- BaFe(PO4)(OH) (P212121): r2SCAN+U electron effective mass mn* (density of states) 12 m_0, conduction-band effective DOS at 300 K 1.1e+21 cm⁻³, energy offset of the next same-spin conduction band 0.00 eV, hole effective mass mh* 21 m_0, hole DOS effective mass 18 m_0, valence band effective density of states Nv at 300 K 1.9e+21 cm⁻³
- I-AuBr (I41/amd): r2SCAN+rVV10 mean atoms-in-molecules (AIM) basin volume for Au 25.5 Å3, mean atoms-in-molecules (AIM) basin volume for Br 29.7 Å3
- RbAlP₂S₇ (C2, No. 5): r2SCAN+rVV10 absolute value of the nuclear quadrupole coupling constant of aluminum 2.57 MHz, highest Al NQR frequency 0.758 MHz, electric field gradient Vzz at P 3.22 ×10²¹ V/m², asymmetry parameter of the electric field gradient at P 0.18
- Ni₂RhI₆ (C2/m, No. 12): r2SCAN+U+rVV10 net spin moment 0.0 μB per atom
- K₃Y₃PuSe₈ (R-3m, No. 166): r2SCAN+rVV10 mean atomic volume 30 Å^3/atom
- MgHfAuIn (P4mm, No. 99): r2SCAN indium 5p occupation number per atom 2.6, DOS-weighted average of E − EF over occupied In 5p states -3.08 eV
- Y₃NiZn₃Ge₂ (P-62m, No. 189): r2SCAN mean atoms-in-molecules (AIM) basin volume for Y 15.7 Å3, mean atoms-in-molecules (AIM) basin volume for Ni 18.5 Å3, mean atoms-in-molecules (AIM) basin volume for Zn 17.3 Å3, mean atoms-in-molecules (AIM) basin volume for Ge 26.3 Å3
- C₁₄H₁₈Cl₂CrN₂ (P-1, No. 2): r2SCAN+rVV10 me* (14° from [1−11]) 3.1 m_0, me* at 25° from the ab-plane normal 3.8 m_0, me* (19° from [110]) 5.7 m_0